At the r²SCAN level, the (001) surface of Mg8PdAu2 in Immm (12.5 Å film) shows a surface energy of 0.97 J/m².

According to GGA-PBEsol, the tetragonal Sn3Y5(101) surface in I4/mcm, #140 (5.4-Å-thick slab) has a work function of 3.30 eV.

According to r²SCAN, monoclinic Hf2Se7Te3Zr3 in Cm, #8 (remark: doubtful: the gap is so narrow that the bands may be crossed or inverted) has a calculated band gap of 0.02 eV.

At the HISS level, Sc2Co3Si in P63/mmc shows a calculated band gap of 0.00 eV.

According to r2SCAN+SOC, a neutral Pd-on-Bi antisite defect (Pd_Bi) in tetragonal BiCuPd6 in P4/mmm, #123 (32-site supercell) has a density of states within about 0.4 eV of the Fermi level of 0.934 states/eV per atom.

At the r²SCAN level, tetragonal AuGe2Zr2 in P4/mbm, #127 shows a volume of 18.4 Å³ per atom.

At the HSE level, substitutional Si on the N site (Si_N) (next to 3 Ga and 1 In) in monoclinic AsGa3InN3 in Cm, #8 (1 in every 12 substituted) (remark: doubtful: it includes the strain energy of another functional's geometry) shows a substitution energy of 1.47 eV.

At the SevenNet-l3i5 (machine-learned potential) level, monoclinic Ca5MgSTe5 in Cm, #8 shows a volume of 30.3 Å³ per atom.

At the r2SCAN+SOC level, the tetragonal CuGa2Pd3(110) surface in P4/mmm, #123 (8.9-Å-thick slab) shows a density of states within about 0.2 eV of the Fermi level of 0.373 states/eV per atom.

According to GGA-PBEsol, the hexagonal CuPbY(10-10) surface in P63mc, #186 (11.8-Å-thick slab) has a surface energy of 1.47 J/m².

At the HSE level, substitutional Zn on the Cu site (Zn_Cu) in tetragonal CuOSeY in P4/nmm, #129 (1 in every 8 substituted) (remark: doubtful: it includes the strain energy of another functional's geometry) shows a substitution energy of 1.62 eV.

According to r²SCAN, Ga substituting for Cd in Cd2SnO4 in Pbam (1 in 8) has a calculated widest gap near the Fermi level of 0.820 eV and a calculated gap between filled and empty levels of 0.000 eV.

At the r²SCAN level, Ti substituting for Nb in Ta2NbW5 in P-4m2 (1 in 4) shows a density of states within about 0.4 eV of the Fermi level of 0.599 states/eV per atom.

At the GGA-PBEsol level, the monoclinic CS5Y5(100) surface in C2/m, #12 (11.5-Å-thick slab) shows a work function of 3.51 eV.

At the HSE level, the tetragonal GaGeMn(001) surface in I4/mmm, #139 (17.2-Å-thick slab) (remark: doubtful: it includes the strain energy of another functional's geometry) shows a surface energy of 0.61 J/m².

At the HSE level, the trigonal Fr2I6Th(0001) surface in P-3m1, #164 (13.7-Å-thick slab) shows a surface energy of 0.02 J/m².

At the LDA level, Ir substituting for Rh (site 1 of 2) in Rh2CoAl4 in P4/mmm (1 in 8) shows a density of states within about 0.4 eV of the Fermi level of 0.444 states/eV per atom.

According to r2SCANh, substitutional Y on the Sc site (Y_Sc) in monoclinic Ge2InO7Sc in C2, #5 (1 in every 4 substituted) has a calculated widest gap near the Fermi level of 4.499 eV and a calculated gap between filled and empty levels of 4.499 eV.

According to HSE, a neutral Ge-on-Mn antisite defect (Ge_Mn) (next to 3 Al, 2 Ge and 7 Mn) in orthorhombic AlGeMn4 in Pmc21, #26 (24-site supercell) has a density of states within about 0.4 eV of the Fermi level of 0.405 states/eV per atom, a spin polarisation near the Fermi level of -33.22 %, a net spin moment of the cell of 54.44 μB and a largest spin moment on one atom of 3.941 μB.

At the HISS level, the (111) surface of K2Pt in Fm-3m (8.6 Å film) shows an electron affinity of 1.38 eV.

According to HSE, hexagonal Co2Cu3Hf3 in P-62m, #189 has a density of states within about 0.4 eV of the Fermi level of 0.543 states/eV per atom.

According to GGA-PBEsol, substitutional Pb on the Al site (Pb_Al) (site 2 of 3) in orthorhombic AgAl4Au3La2 in C222, #21 (1 in every 12 substituted) has a density of states within about 0.4 eV of the Fermi level of 0.528 states/eV per atom.

At the HSE level, substitutional Pt on the Ir site (Pt_Ir) (site 2 of 2) in tetragonal FeIr6W in P4/mmm, #123 (1 in every 24 substituted) (remark: doubtful: it includes the strain energy of another functional's geometry) shows a substitution energy of -0.19 eV.

According to HSE03, the tetragonal AuCo2Zr2(100) surface in P4/mbm, #127 (10.3-Å-thick slab) has a calculated band gap of 0.00 eV.